Simulation summary

Compound	Space group	Method	Compression modulus [GPa]
GaAl5P5As	Cm	GFN1-xTB (tight binding)	69
HfGeSi2N4O2	P1, no. 1	MACE-MPA-0 (machine-learned potential)	91
Sn3Si4	R3m, no. 160	MACE-MPA-0 (machine-learned potential)	69
Sc3InGa2N6	Cm, no. 8	PBEsol	206
CuPt	P4/mmm, no. 123	MACE-MPA-0 (machine-learned potential)	171
Sc9AlIn2N12	C2/m, no. 12	PET-OMat-S+D3(BJ) (machine-learned potential)	207
In3AlGa2Zn3O12	Cm, no. 8	SevenNet-l3i5 (machine-learned potential)	157
Ti2CoNiSi2	Pmn21, no. 31	MACE-MPA-0 (machine-learned potential)	175
CaHfO2F2	R3m, no. 160	SevenNet-l3i5 (machine-learned potential)	124
B4Ge	Cm, no. 8	MACE-MPA-0 (machine-learned potential)	148
ordered PtGe0.5Si0.5	P21/m, no. 11	PET-OMAD-S (machine-learned potential)	171
Sc2AlRu	P4/mmm, no. 123	PBE	110
In4PSbAs2	Pmm2, no. 25	PET-OMat-S (machine-learned potential)	46
In2Al5Ga3Sb10	Pm	PET-OMat-S (machine-learned potential)	43
ordered GeTe0.75S0.25	Pm-3m, no. 221	MACE-MPA-0 (machine-learned potential)	54
Co2IrAl3	P-3m1, no. 164	PBEsol	210
Cd3SSeTe	P3m1, no. 156	PBE	43
In4AsP2N	P-42m, no. 111	PET-MAD-S 1.6 (machine-learned potential)	75
Zn3Cd2S3Se2	Cm	PET-OMat-S (machine-learned potential)	57
SnCa2ZnHf4O12	Immm	SevenNet-l3i5 (machine-learned potential)	169